SevenNet-0 (machine-learned potential) gives V2C (Fd-3m) (remark: without LO-TO splitting) a highest phonon wavenumber at q = 0 (without LO–TO splitting) of 607 cm-1.

PBEsol predicts that trigonal Zn4S3Se (P3m1) (at 1.5 GPa) has a volume change of -1.910 %.